Computed values

formula; space group; method; result
BaAgGa2Si; Imm2; r²SCAN; "barium electric field gradient (Vzz) 3.78 ×10²¹ V/m²; electric field gradient asymmetry η at the barium nucleus 0.14; modulus of the barium nuclear quadrupole coupling e²Qq/h 21.6 MHz; highest Ba NQR frequency 10.8 MHz; silver electric field gradient (Vzz) -5.58 ×10²¹ V/m²; electric field gradient asymmetry η at the silver nucleus 0.99"
FeB4; P63/mmc; r²SCAN; "iron electric field gradient (Vzz) -2.95 ×10²¹ V/m²; electric field gradient asymmetry η at the iron nucleus 0.00"
Cu₂IrMg₄; R-3m, no. 166; r²SCAN; "copper electric field gradient (Vzz) -0.45 ×10²¹ V/m²; electric field gradient asymmetry η at the copper nucleus 0.00; modulus of the copper nuclear quadrupole coupling e²Qq/h 2.38 MHz; highest Cu NQR frequency 1.19 MHz"
UPd₂K₂S₄; C2/m, no. 12; r²SCAN; "potassium electric field gradient (Vzz) -1.64 ×10²¹ V/m²; electric field gradient asymmetry η at the potassium nucleus 0.05; modulus of the potassium nuclear quadrupole coupling e²Qq/h 2.40 MHz; highest K NQR frequency 1.20 MHz"
YLa₂Te₄; Imma, no. 74; r2SCAN+rVV10; "yttrium electric field gradient (Vzz) -2.68 ×10²¹ V/m²; electric field gradient asymmetry η at the yttrium nucleus 0.04"
CeNaRbF₆; P-31c, no. 163; r²SCAN; "rubidium electric field gradient (Vzz) -0.81 ×10²¹ V/m²; electric field gradient asymmetry η at the rubidium nucleus 0.00; modulus of the rubidium nuclear quadrupole coupling e²Qq/h 2.62 MHz; highest Rb NQR frequency 1.31 MHz; sodium electric field gradient (Vzz) 0.28 ×10²¹ V/m²; electric field gradient asymmetry η at the sodium nucleus 0.00"
PaCr₃Li₂N₆; C2/m, no. 12; r²SCAN; "lithium electric field gradient (Vzz) -0.12 ×10²¹ V/m²; electric field gradient asymmetry η at the lithium nucleus 0.37; modulus of the lithium nuclear quadrupole coupling e²Qq/h 0.112 MHz; highest Li NQR frequency 0.057 MHz"
GaPbF₅; C2/c, no. 15; r²SCAN; "lead electric field gradient (Vzz) -9.46 ×10²¹ V/m²; electric field gradient asymmetry η at the lead nucleus 0.88; gallium electric field gradient (Vzz) -7.23 ×10²¹ V/m²; electric field gradient asymmetry η at the gallium nucleus 0.87; modulus of the gallium nuclear quadrupole coupling e²Qq/h 29.9 MHz; highest Ga NQR frequency 16.7 MHz"
Ca2MgAg3Al4; P-4m2; r²SCAN; "calcium electric field gradient (Vzz) 1.68 ×10²¹ V/m²; electric field gradient asymmetry η at the calcium nucleus 0.24; modulus of the calcium nuclear quadrupole coupling e²Qq/h 1.65 MHz; highest Ca NQR frequency 0.352 MHz; magnesium electric field gradient (Vzz) -0.69 ×10²¹ V/m²; electric field gradient asymmetry η at the magnesium nucleus 0.00"
Co₃AgTl₂F₁₂; R-3m, no. 166; r2SCAN+U; "thallium electric field gradient (Vzz) -5.51 ×10²¹ V/m²; electric field gradient asymmetry η at the thallium nucleus 0.05; silver electric field gradient (Vzz) 5.85 ×10²¹ V/m²; electric field gradient asymmetry η at the silver nucleus 0.01; cobalt electric field gradient (Vzz) 15.9 ×10²¹ V/m²; electric field gradient asymmetry η at the cobalt nucleus 0.06"
In₂AgCa; Cmcm, no. 63; r²SCAN; "indium electric field gradient (Vzz) 6.16 ×10²¹ V/m²; electric field gradient asymmetry η at the indium nucleus 0.84; modulus of the indium nuclear quadrupole coupling e²Qq/h 115 MHz; highest In NQR frequency 18.0 MHz"
AgNa₂AsSe₄; I-4, no. 82; r2SCAN+rVV10; "silver electric field gradient (Vzz) 12.8 ×10²¹ V/m²; electric field gradient asymmetry η at the silver nucleus 0.00; arsenic electric field gradient (Vzz) 0.98 ×10²¹ V/m²; electric field gradient asymmetry η at the arsenic nucleus 0.00; modulus of the arsenic nuclear quadrupole coupling e²Qq/h 7.37 MHz; highest As NQR frequency 3.69 MHz"